Calculated properties

formula	space group	functional	calculated band gap [eV]
Sr2IrCuGa4	Amm2, no. 38	r2SCAN	0.00
Hf2Pd4ZnAl	P-3m1, no. 164	r2SCAN	0.00
KPbPaS4	Imma, no. 74	HSE06	2.57
Na2VF5	C2/c, no. 15	HSE06	3.79